Calculated properties

We ran GGA-PBEsol on RbNaCdSe$_2$ (space group I-4m2, no. 119) and found that its m$_e$* is 0.16 m0.
When hcp Rh (space group P63/mmc) (at 12 GPa) is calculated with MN15-L, the D(E) averaged from about 0.2 eV below to about 0.2 eV above E$_F$ is 1.538 states/eV per atom.
When SrMg$_2$O$_3$ (space group Immm, no. 71) (on the lattice of BaMg2O3) is calculated with HSE06+BSE, the BSE refractive index at 589 nm is 1.970.
When BaAg$_2$HfSe$_3$S (space group P1, no. 1) is calculated with r²SCAN, the calculated direct gap E$_g$,dir is 1.618 eV.